Calculated properties

1. Ba2BiIrO6 (space group P-1, No. 2), (110) slab, terminated by 2 O, with BiIr beneath, from the bulk band edges: r²SCAN E_vac − E_CBM 4.50 eV
2. Sr6GaN5 (space group P63/mcm, No. 193), (0001) slab, terminated by a half-occupied layer of Sr, with GaN3 beneath, from the bulk band edges: r²SCAN (remark: The ionisation energy lies outside the usual range, so it may be wrong) E_vac − E_CBM 0.93 eV
3. TlScMo2O8 (space group P-3m1, No. 164), (10-12) slab, O-terminated, with O beneath, from the bulk band edges: r²SCAN E_vac − E_CBM 4.12 eV
4. paraelectric hexagonal YMnO3 (space group P63/mmc), (10-10) surface, ending in MnO2 over Y2O2, from the bulk band edges: HSE E_vac − E_CBM 3.41 eV
5. Sn2OF5 (space group C2/m), (001) surface, ending in half a plane of Sn over F, from the bulk band edges: HSE E_vac − E_CBM 4.18 eV
6. Sc3WO7 (space group C2221, No. 20), (011) slab, terminated by 2.5 O (out of 3 O), with 2 O beneath, from the bulk band edges: r2SCAN+U E_vac − E_CBM 3.69 eV
7. Sr3LaP3 (space group P213, No. 198), (210) slab, SrLa-terminated, with P beneath, from the bulk band edges: HSE E_vac − E_CBM 1.51 eV
8. Ba6ZrS8 (space group Fm-3m, No. 225), (210) slab, S-terminated, with Ba2ZrS2 beneath, from the bulk band edges: r2SCAN+rVV10 E_vac − E_CBM 2.60 eV
9. RuIn3 (space group P42/mnm, No. 136), (100) slab, RuIn2-terminated, with RuIn2 beneath, from the bulk band edges: r²SCAN E_vac − E_CBM 3.90 eV
10. Li4PbO4 (space group Cmcm, No. 63), (110) slab, Li-terminated, with 2 Li beneath, from the bulk band edges: HSE E_vac − E_CBM 3.08 eV
11. ZnVO3 (space group P-1, No. 2), (01-2) slab, terminated by 2 O, with ZnV, 2 O and VO2 beneath, from the bulk band edges: r²SCAN E_vac − E_CBM 4.84 eV
12. Ag2AlBS4 (space group I-4), (102) surface, ending in S over Ag2AlBS, from the bulk band edges: HSE E_vac − E_CBM 3.33 eV